First-principles data

Vanadium (V, which isn't a vacancy) on Sn's site in rutile SnO2 in P42/mnm (net spin 0 μB at charge +1 and 1 μB at charge 0) was studied in HISS (remark: such values missed their lab check), where its full width at half maximum of the emission band at 0 K for electron capture at charge +1 equals 0.59 eV.

Chromium at the lanthanum position in A-type lanthanum oxide (net spin moment: 5 μB for charge -2, 4 μB for charge -3) was studied in HSE (remark: one charge is never the lowest (negative U); the spin is unsure; it has rearranged away from the named sites; the host also self-traps holes; such values missed their lab check), where its full width at half maximum of the emission band at 0 K for hole capture at charge -3 equals 0.37 eV.